Simulation summary

[LDA] WMoSe₂Te₂ in P3m1 (remark: doubtful: it includes the strain energy of another functional's geometry): formation energy = -0.40 eV per atom
[SevenNet-l3i5 (machine-learned potential)] GeSi₂C₂ in Imm2 (remark: doubtful: it includes the strain energy of another functional's geometry): formation energy = 0.54 eV per atom
[LAK] BaSrW₂O₈ in I-4: formation energy = -2.96 eV per atom
[r2SCAN+rVV10] paraelectric lithium tantalate (remark: doubtful: it includes the strain energy of another functional's geometry): formation energy = -2.99 eV per atom; vs observed: LiTaO3 (hexagonal, R3c): formation enthalpy = -1419.2 kJ/mol (298 K)
[PBEsol] TiNbRu₂ in P4/mmm: formation energy = -0.47 eV per atom
[PBEsol] BaSr₂Ti₃O₉ in P-3m1 (remark: doubtful: it includes the strain energy of another functional's geometry): formation energy = -3.25 eV per atom
[PET-OMAD-S (machine-learned potential)] B₅NP₂As₂ in R3m: formation energy = -0.12 eV per atom
[PBE] Cd₄Zn₂S₅Te in P3m1: formation energy = -0.63 eV per atom
[PBEsol] BeCdSi₂P₄ in I-4: formation energy = -0.26 eV per atom
[rVV10] Li₂PdAu in Fm-3m: formation energy = -0.54 eV per atom
[PBE] cubic PZO in Pm-3m: formation energy = -2.47 eV per atom
[revPBE] KLaRuO₄ in I4mm: formation energy = -1.76 eV per atom